Calculated properties

[BEEF-vdW on rescaled rev-vdW-DF2 geometries] Hf substituting for one Ru atom at a depth of 3.0 Å in Ru(10-10) (remark: the same calculation in rev-vdW-DF2 missed its lab check on pure metals): substitution energy (Hf taken from solid Hf, Ru returned to solid Ru) = -0.99 eV, segregation energy (from the like site 4.6 Å deep, negative if this site is favored) = -0.23 eV
[RPBE on rescaled rev-vdW-DF2 geometries] Si in place of one Al atom in the top plane of the Al/Ru-terminated RuAl(110) surface (remark: the same calculation in rev-vdW-DF2 missed its lab check on pure metals): substitution energy (Si taken from solid Si, Al returned to solid Al) = -0.45 eV, segregation energy (from the like site 4.2 Å deep, negative if this site is favored) = -0.09 eV